Computed values

Calculations on the (11-20) surface of SrPdP [P63/mmc] (10.2 Å film) with HSE03 yield a density of states within about 0.2 eV of the Fermi level of 0.597 states/eV per atom.
With PBEsol, we obtain for a (010)-oriented LaIrAuAl₅ surface [Imm2] (11.0 Å thick film) a density of states within about 0.2 eV of the Fermi level of 0.437 states/eV per atom.
Calculations on YbCeSe₃ [Cmcm] with BEEF-vdW yield a density of states within about 0.2 eV of the Fermi level of 2.273 states/eV per atom.
Calculations on a (010)-oriented Sc₆Cu₅Zn surface [Cmmm] (13.7 Å thick film) with PBEsol yield a density of states within about 0.2 eV of the Fermi level of 0.828 states/eV per atom.
Calculations on the (100) surface of Sc2Zn [I4/mmm] (6.5 Å film) with PBEsol yield a density of states within about 0.2 eV of the Fermi level of 1.270 states/eV per atom.
Calculations on the (100) surface of CoSi (cobalt monosilicide) [Pnma] (5.3 Å thick film) with r²SCAN yield a density of states within about 0.2 eV of the Fermi level of 0.459 states/eV per atom, a spin polarisation near the Fermi level of -30.99 % and a largest spin moment on one atom of 1.278 μB.
With r²SCAN, we obtain for a (110) film of TiNbVIr (about 13 Å thick, with Pt for the outermost Ir) a density of states within about 0.2 eV of the Fermi level of 0.828 states/eV per atom.
With OFR2, we obtain for the (110) surface of Ir3Rh2 [I4/mmm] (7.6 Å film) a density of states within about 0.2 eV of the Fermi level of 1.642 states/eV per atom.